Computed values

formula	symmetry	system	theory	E$_{vac}$ − E$_{VBM}$ [eV]
rhombohedral ordered ZnS$_{0.5}$Se$_{0.5}$(11$\bar{2}$0) surface	#160	5.9 Å film	DFT-LDA	5.90